monoclinic ordered AgTe₀.₂₅Se₀.₂₅S₁.₅ (Cm)
functional: DFT (PBEsol)
ρ: 5.60 g/cm^3
Fermi-level density of states: 0.31 per eV per atom

monoclinic Tl₄MoO₅ (C2)
functional: r2SCAN meta-GGA
ρ: 8.66 g/cm^3
energy relative to competing phases: 38 meV atom⁻¹
cohesive energy (E_coh): 4.15 eV/atom

CuAl (Pm-3m)
functional: DFT (PBEsol)
ρ: 5.83 g/cm^3
Fermi-level density of states: 0.30 per eV per atom
experimental value: CuAl (η, C2/m): density 5.31 g/cm³

orthorhombic HfZr₂N₃ (Immm)
functional: r2SCAN meta-GGA
ρ: 9.37 g/cm^3
energy relative to competing phases: 35 meV atom⁻¹
cohesive energy (E_coh): 7.28 eV/atom
Fermi-level density of states: 0.31 per eV per atom